Computed values

cyclo[C(CH₃)(SiI)CHCHCHCH]* decomposition to adsorbed methylcyclopentadienyl and SiI* over Si-terminated PtSi(011) (indexed with b < a < c) by harmonic transition-state theory on optB88-vdW//rev-vdW-DF2 (remark: the same calculation in rev-vdW-DF2 missed its lab check on barriers; the saddle is mainly another motion than the bond's breaking; further bonds break past the saddle) => 200 °C forward rate constant, log10(k/s⁻¹) 4.4, 300 °C forward rate constant, log10(k/s⁻¹) 6.0, 400 °C forward rate constant, log10(k/s⁻¹) 7.1, lg(k_rev/s⁻¹) at 300 °C, site-normalised, unit coverages 4.8
CH₃OH* → CH₂OH* + H* on Rh(111) already carrying 6.0 × 10¹⁴ Cl adatoms/cm², 1.01 nm² cell by harmonic transition-state theory on optB88-vdW//rev-vdW-DF2 (remark: the same calculation in rev-vdW-DF2 missed its lab check on clean surfaces' barriers) => 200 °C forward rate constant, log10(k/s⁻¹) 4.2, 300 °C forward rate constant, log10(k/s⁻¹) 5.6, 400 °C forward rate constant, log10(k/s⁻¹) 6.6, lg(k_rev/s⁻¹) at 300 °C, site-normalised, unit coverages 7.9
reaction W(C6H6)2* → W(cyclo[CCHCHCHCHCH])(C6H6)* + H* on Si-terminated tetragonal WSi2(112) by harmonic transition-state theory on optB88-vdW//rev-vdW-DF2 (remark: the same calculation in rev-vdW-DF2 missed its lab check on barriers; the barrier may be too low, as DFT didn't follow the whole path; the barrier may be far too high, as the path may not begin at the reactant's lowest pose; no saddle, as the path falls straight to the products) => 200 °C forward rate constant, log10(k/s⁻¹) 9.0, 300 °C forward rate constant, log10(k/s⁻¹) 9.6, 400 °C forward rate constant, log10(k/s⁻¹) 10.1, lg(k_rev/s⁻¹) at 300 °C, site-normalised, unit coverages -11.4, log10 of the reactive sticking probability at 300 °C 0.0
surface reaction (CH₃)₃CN(ads) + O(ads) → CH₃C(CH₂)(CH₃)N(ads) + OH(ads) on Mo(111) by harmonic transition-state theory on RPBE//rev-vdW-DF2 => log₁₀(k1/s⁻¹), forward step, per site with θ = 1 for each adsorbed reactant, T = 200 °C 3.1, log₁₀(k1/s⁻¹), forward step, per site with θ = 1 for each adsorbed reactant, T = 300 °C 4.7, log₁₀(k1/s⁻¹), forward step, per site with θ = 1 for each adsorbed reactant, T = 400 °C 5.8, lg(k_rev/s⁻¹) at 300 °C, site-normalised, unit coverages 7.6
dissociation of adsorbed SiH₃SiH₂SiH₂ into adsorbed SiH₂SiH₂ and adsorbed SiH₃ on the Ru/Si-terminated (110) surface of CsCl-type RuSi by harmonic transition-state theory on RPBE//rev-vdW-DF2 (remark: an adsorbate has partly split; the saddle has no imaginary mode on a rigid slab; an earlier saddle may be higher; further bonds break past the saddle) => 200 °C forward rate constant, log10(k/s⁻¹) 0.3, 300 °C forward rate constant, log10(k/s⁻¹) 2.4, 400 °C forward rate constant, log10(k/s⁻¹) 3.8
surface reaction Mo(NH)(OH)(ads) → Mo(H₂O)N(ads) on Mo/N-terminated β-Mo₂N(001) by harmonic transition-state theory on optB88-vdW//rev-vdW-DF2 (remark: the same calculation in rev-vdW-DF2 missed its lab check on barriers) => 200 °C forward rate constant, log10(k/s⁻¹) -10.3, 300 °C forward rate constant, log10(k/s⁻¹) -6.1, 400 °C forward rate constant, log10(k/s⁻¹) -3.2, common logarithm of the rate constant of the back reaction in s⁻¹ at 300 °C 6.3
Al(CH₃)₂Cl* + ScCl₃* -> Al(CH₃)₂Cl₂* + ScCl₂* on Al/Sc-terminated Al₃Sc (111) by harmonic transition-state theory on rev-vdW-DF2 (remark: this method missed its lab check on barriers; only an estimate, as no saddle converged) => log₁₀(k1/s⁻¹), forward step, per site with θ = 1 for each adsorbed reactant, T = 200 °C 0.8, log₁₀(k1/s⁻¹), forward step, per site with θ = 1 for each adsorbed reactant, T = 300 °C 2.9, log₁₀(k1/s⁻¹), forward step, per site with θ = 1 for each adsorbed reactant, T = 400 °C 4.4, lg(k_rev/s⁻¹) at 300 °C, site-normalised, unit coverages 11.3
the reaction AlH(Me-amd)* → AlH* + Me-amd* on Al-terminated θ-CuAl2(001), Me-amd: N,N'-dimethylacetamidinate by harmonic transition-state theory on optB88-vdW//rev-vdW-DF2 (remark: the same calculation in rev-vdW-DF2 missed its lab check on barriers) => 200 °C forward rate constant, log10(k/s⁻¹) 7.7, 300 °C forward rate constant, log10(k/s⁻¹) 8.9, 400 °C forward rate constant, log10(k/s⁻¹) 9.8, lg(k_rev/s⁻¹) at 300 °C, site-normalised, unit coverages 8.3
CH₃CH₂CH₂CH₃* dissociation to CH₃CH₂CH₂CH₂* + H* at the (101̄5) surface of ruthenium by harmonic transition-state theory on RPBE//rev-vdW-DF2 (remark: the reactant is unbound in this method, so this means little) => 200 °C forward rate constant, log10(k/s⁻¹) 6.1, 300 °C forward rate constant, log10(k/s⁻¹) 7.1, 400 °C forward rate constant, log10(k/s⁻¹) 7.9
dissociation of adsorbed CH₃OH into CH₂OH* and H* on Si-terminated Mo₅Si₃(110) by harmonic transition-state theory on r2SCAN+rVV10//rev-vdW-DF2 (remark: the same calculation in rev-vdW-DF2 missed its lab check on barriers) => 200 °C forward rate constant, log10(k/s⁻¹) 2.8, 300 °C forward rate constant, log10(k/s⁻¹) 4.5, 400 °C forward rate constant, log10(k/s⁻¹) 5.7, lg(k_rev/s⁻¹) at 300 °C, site-normalised, unit coverages 2.8, log10 of the reactive sticking probability at 300 °C -5.9
AlH₃Cl* + CoCl* -> AlH₂Cl* + CoHCl* on Al/Co-terminated CoAl (110) by harmonic transition-state theory on r2SCAN+rVV10//rev-vdW-DF2 (remark: the same calculation in rev-vdW-DF2 missed its lab check on barriers; the energy of spin polarization is rev-vdW-DF2's; the program warned about an electronic state; the slab's lower magnetic state isn't used) => log₁₀(k1/s⁻¹), forward step, per site with θ = 1 for each adsorbed reactant, T = 200 °C -2.1, log₁₀(k1/s⁻¹), forward step, per site with θ = 1 for each adsorbed reactant, T = 300 °C 0.5, log₁₀(k1/s⁻¹), forward step, per site with θ = 1 for each adsorbed reactant, T = 400 °C 2.4, lg(k_rev/s⁻¹) at 300 °C, site-normalised, unit coverages -6.0
dissociation of adsorbed CHCHCHCHCH into CHCHCHCCH* and H* on Si-terminated NbSi₂(101̄2) by harmonic transition-state theory on RPBE//rev-vdW-DF2 => 200 °C forward rate constant, log10(k/s⁻¹) 6.3, 300 °C forward rate constant, log10(k/s⁻¹) 7.5, 400 °C forward rate constant, log10(k/s⁻¹) 8.3, lg(k_rev/s⁻¹) at 300 °C, site-normalised, unit coverages 3.5
surface reaction BBB* → B2* + B* on the Si-terminated IrSi(011) surface (axes b < a < c) by harmonic transition-state theory on optB88-vdW//rev-vdW-DF2 (remark: the same calculation in rev-vdW-DF2 missed its lab check on barriers; the saddle has no imaginary mode on a rigid slab) => 200 °C forward rate constant, log10(k/s⁻¹) 5.2, 300 °C forward rate constant, log10(k/s⁻¹) 6.5, 400 °C forward rate constant, log10(k/s⁻¹) 7.4, lg(k_rev/s⁻¹) at 300 °C, site-normalised, unit coverages 9.2
the reaction BHF* → BF* + H* on W(110) by harmonic transition-state theory on RPBE//rev-vdW-DF2 => 200 °C forward rate constant, log10(k/s⁻¹) 12.0, 300 °C forward rate constant, log10(k/s⁻¹) 12.1, 400 °C forward rate constant, log10(k/s⁻¹) 12.2, lg(k_rev/s⁻¹) at 300 °C, site-normalised, unit coverages 9.5
reaction Ni(EtCp)2* + H* → Ni(EtCp)* + EtCpH* on Si-terminated NiSi2(111), EtCpH: 1-ethylcyclopentadiene by harmonic transition-state theory on r2SCAN+rVV10//rev-vdW-DF2 (remark: the same calculation in rev-vdW-DF2 missed its lab check on barriers; the path may rise further; only an estimate, as no saddle converged) => log₁₀(k1/s⁻¹), forward step, per site with θ = 1 for each adsorbed reactant, T = 200 °C 1.1, log₁₀(k1/s⁻¹), forward step, per site with θ = 1 for each adsorbed reactant, T = 300 °C 3.3, log₁₀(k1/s⁻¹), forward step, per site with θ = 1 for each adsorbed reactant, T = 400 °C 4.9, lg(k_rev/s⁻¹) at 300 °C, site-normalised, unit coverages -12.8
AlH₃* + RhCl₃* -> AlH₃Cl* + RhCl₂* on Al/Rh-terminated RhAl (110) by harmonic transition-state theory on r2SCAN+rVV10//rev-vdW-DF2 (remark: the same calculation in rev-vdW-DF2 missed its lab check on barriers; no saddle, as the path falls straight to the products) => log₁₀(k1/s⁻¹), forward step, per site with θ = 1 for each adsorbed reactant, T = 200 °C 12.3, log₁₀(k1/s⁻¹), forward step, per site with θ = 1 for each adsorbed reactant, T = 300 °C 12.4, log₁₀(k1/s⁻¹), forward step, per site with θ = 1 for each adsorbed reactant, T = 400 °C 12.5, lg(k_rev/s⁻¹) at 300 °C, site-normalised, unit coverages 4.2
the reaction Al(N(CH3)2)2(Cp)* → Al(N(CH3)2)2* + (Cp)* on Al/Ir-terminated IrAl(110) by harmonic transition-state theory on r2SCAN+rVV10//rev-vdW-DF2 (remark: the same calculation in rev-vdW-DF2 missed its lab check on barriers; the barrier may be too low, as DFT didn't follow the whole path) => 200 °C forward rate constant, log10(k/s⁻¹) 7.0, 300 °C forward rate constant, log10(k/s⁻¹) 8.2, 400 °C forward rate constant, log10(k/s⁻¹) 9.0, lg(k_rev/s⁻¹) at 300 °C, site-normalised, unit coverages 6.3, log10 of the reactive sticking probability at 300 °C 0.0
the reaction CH2CHC(O)CHCCC* + O* → CH2CC(O)CHCCC* + OH* on Ir(211) by harmonic transition-state theory on rev-vdW-DF2 (remark: this method missed its lab check on barriers; the barrier may be far too high, as the path may not begin at the reactant's lowest pose) => log₁₀(k1/s⁻¹), forward step, per site with θ = 1 for each adsorbed reactant, T = 200 °C -8.3, log₁₀(k1/s⁻¹), forward step, per site with θ = 1 for each adsorbed reactant, T = 300 °C -4.3, log₁₀(k1/s⁻¹), forward step, per site with θ = 1 for each adsorbed reactant, T = 400 °C -1.6, lg(k_rev/s⁻¹) at 300 °C, site-normalised, unit coverages -2.1
scission of HCN* into CN* and H* on Si-terminated MnP-type RhSi(011) (cell axes ordered b < a < c) by harmonic transition-state theory on r2SCAN+rVV10//rev-vdW-DF2 (remark: the same calculation in rev-vdW-DF2 missed its lab check on barriers) => 200 °C forward rate constant, log10(k/s⁻¹) 3.1, 300 °C forward rate constant, log10(k/s⁻¹) 4.9, 400 °C forward rate constant, log10(k/s⁻¹) 6.2, lg(k_rev/s⁻¹) at 300 °C, site-normalised, unit coverages 2.9, log10 of the reactive sticking probability at 300 °C -1.9
reaction Al(N(CH3)2)(iPr-amd)* → Al(iPr-amd)* + N(CH3)2* on Al/Ni-terminated NiAl(110), iPr-amd: N,N'-diisopropylacetamidinate by harmonic transition-state theory on rev-vdW-DF2 (remark: this method missed its lab check on barriers; the saddle has no imaginary mode on a rigid slab; the saddle is mainly another motion than the bond's breaking) => 200 °C forward rate constant, log10(k/s⁻¹) 2.8, 300 °C forward rate constant, log10(k/s⁻¹) 4.6, 400 °C forward rate constant, log10(k/s⁻¹) 5.9, lg(k_rev/s⁻¹) at 300 °C, site-normalised, unit coverages 9.1
dissociation of adsorbed CH₂ into CH* and H* on Si-terminated CoSi₂(111) by harmonic transition-state theory on optB88-vdW//rev-vdW-DF2 (remark: the same calculation in rev-vdW-DF2 missed its lab check on barriers) => 200 °C forward rate constant, log10(k/s⁻¹) -3.5, 300 °C forward rate constant, log10(k/s⁻¹) -0.6, 400 °C forward rate constant, log10(k/s⁻¹) 1.4, lg(k_rev/s⁻¹) at 300 °C, site-normalised, unit coverages 6.3
conversion of adsorbed C5H4Et and one O adatom into the adsorbates cyclo[C(CHCH₃)CHCHCHCH] and OH on Co(0001) by harmonic transition-state theory on RPBE//rev-vdW-DF2 => log₁₀(k1/s⁻¹), forward step, per site with θ = 1 for each adsorbed reactant, T = 200 °C -0.3, log₁₀(k1/s⁻¹), forward step, per site with θ = 1 for each adsorbed reactant, T = 300 °C 2.0, log₁₀(k1/s⁻¹), forward step, per site with θ = 1 for each adsorbed reactant, T = 400 °C 3.6, lg(k_rev/s⁻¹) at 300 °C, site-normalised, unit coverages 5.2
CHOH* dissociation to HCO* + H* at the (111) surface of copper by harmonic transition-state theory on RPBE//rev-vdW-DF2 => 200 °C forward rate constant, log10(k/s⁻¹) 7.7, 300 °C forward rate constant, log10(k/s⁻¹) 8.6, 400 °C forward rate constant, log10(k/s⁻¹) 9.3, lg(k_rev/s⁻¹) at 300 °C, site-normalised, unit coverages 6.4
reaction SiH4* + I* → SiH3* + HI* on Si-terminated ZrSi2(021) (axes c < a < b) by harmonic transition-state theory on RPBE//rev-vdW-DF2 => log₁₀(k1/s⁻¹), forward step, per site with θ = 1 for each adsorbed reactant, T = 200 °C -5.3, log₁₀(k1/s⁻¹), forward step, per site with θ = 1 for each adsorbed reactant, T = 300 °C -2.4, log₁₀(k1/s⁻¹), forward step, per site with θ = 1 for each adsorbed reactant, T = 400 °C -0.3, lg(k_rev/s⁻¹) at 300 °C, site-normalised, unit coverages 3.1
reaction TaF₂* + H* → TaF* + HF* on Al-terminated Al₃Ta(110) by harmonic transition-state theory on RPBE//rev-vdW-DF2 (remark: the saddle is only one stage's, and another may be higher; DFT didn't follow the whole path) => log₁₀(k1/s⁻¹), forward step, per site with θ = 1 for each adsorbed reactant, T = 200 °C -6.8, log₁₀(k1/s⁻¹), forward step, per site with θ = 1 for each adsorbed reactant, T = 300 °C -3.3, log₁₀(k1/s⁻¹), forward step, per site with θ = 1 for each adsorbed reactant, T = 400 °C -0.8, lg(k_rev/s⁻¹) at 300 °C, site-normalised, unit coverages 7.4
the reaction SiH4* → SiH3* + H* on Si-terminated C54-TiSi2(111) precovered with 8.8 Br per nm², 1.36 nm² cell by harmonic transition-state theory on rev-vdW-DF2 (remark: this method missed its lab check on clean surfaces' barriers; the surface itself rearranges; the layer rearranges into a lower form than its reference; the layer has a lower arrangement that the search missed; the barrier may be too high, as the path starts above the reactants' lowest state; counts from the reactant's rearranged layer; the top may be too high, as its layer is in a higher form than the reactant's; the search may have missed a lower arrangement of the layer; may include a further rebuilding of the surface; the layer is metastable) => 200 °C forward rate constant, log10(k/s⁻¹) -2.2, 300 °C forward rate constant, log10(k/s⁻¹) 0.0, 400 °C forward rate constant, log10(k/s⁻¹) 1.6
Si₃H₈* → SiH₃SiH₂* + SiH₃* on Si-terminated tetragonal MoSi₂(112) by harmonic transition-state theory on RPBE//rev-vdW-DF2 (remark: the reactant is unbound in this method, so this means little) => 200 °C forward rate constant, log10(k/s⁻¹) 4.2, 300 °C forward rate constant, log10(k/s⁻¹) 5.5, 400 °C forward rate constant, log10(k/s⁻¹) 6.5
CH₃CHCHC(CH₃)O(a) → CH₃CCHC(CH₃)O(a) + H(a) on CoSi(100)-Co/Si by harmonic transition-state theory on RPBE//rev-vdW-DF2 => 200 °C forward rate constant, log10(k/s⁻¹) 4.8, 300 °C forward rate constant, log10(k/s⁻¹) 6.1, 400 °C forward rate constant, log10(k/s⁻¹) 7.1, lg(k_rev/s⁻¹) at 300 °C, site-normalised, unit coverages 13.1, log10 of the reactive sticking probability at 300 °C -7.5
scission of chemisorbed SiN into N and Si adatoms on Si-terminated Mo₃Si(110) by harmonic transition-state theory on r2SCAN+rVV10//rev-vdW-DF2 (remark: the same calculation in rev-vdW-DF2 missed its lab check on barriers) => 200 °C forward rate constant, log10(k/s⁻¹) 3.8, 300 °C forward rate constant, log10(k/s⁻¹) 5.3, 400 °C forward rate constant, log10(k/s⁻¹) 6.5, lg(k_rev/s⁻¹) at 300 °C, site-normalised, unit coverages 8.9
dissociation of adsorbed PF into adsorbed F and P on Al-terminated RuAl(100) by harmonic transition-state theory on optB88-vdW//rev-vdW-DF2 (remark: the same calculation in rev-vdW-DF2 missed its lab check on barriers; no saddle, as the path falls straight to the products) => 200 °C forward rate constant, log10(k/s⁻¹) 10.5, 300 °C forward rate constant, log10(k/s⁻¹) 10.8, 400 °C forward rate constant, log10(k/s⁻¹) 11.1, lg(k_rev/s⁻¹) at 300 °C, site-normalised, unit coverages -9.0
reaction Ti(CH3CH(CH3)OH)(CH3CH(CH3)O)2N* → Ti(CH3CH(CH3)O)2N* + CH3CH(CH3)OH* on N/Ti-terminated TiN(100) by harmonic transition-state theory on RPBE//rev-vdW-DF2 => 200 °C forward rate constant, log10(k/s⁻¹) 11.6, 300 °C forward rate constant, log10(k/s⁻¹) 11.9, 400 °C forward rate constant, log10(k/s⁻¹) 12.1, lg(k_rev/s⁻¹) at 300 °C, site-normalised, unit coverages 10.6
the reaction SiClF* → SiCl* + F* on Si/Ti-terminated Ti5Si3(0001) by harmonic transition-state theory on r2SCAN+rVV10//rev-vdW-DF2 (remark: the same calculation in rev-vdW-DF2 missed its lab check on barriers; run without spin, with rev-vdW-DF2's change with spin added; the program warned about an electronic state; the barrier may be too low, as DFT didn't follow the whole path) => 200 °C forward rate constant, log10(k/s⁻¹) 8.3, 300 °C forward rate constant, log10(k/s⁻¹) 9.2, 400 °C forward rate constant, log10(k/s⁻¹) 9.8, lg(k_rev/s⁻¹) at 300 °C, site-normalised, unit coverages 2.9